First-principles data

Within r2SCAN meta-GGA, LaSmSiO5 in P21/c is found to have a mass density of 5.92 g cm⁻³ and an E_compound − E_competing phases of -3 meV atom⁻¹. Experimentally, it has a density of 6.1 g/cm³ (solid solution).
SrHfPtAu2 in C2/m (spin polarisation off) was studied in r2SCAN meta-GGA, where its mass density equals 12.44 g cm⁻³, its crystal binding energy relative to isolated atoms equals 5.05 eV/atom and its DOS(E_F) equals 0.418 per eV per atom.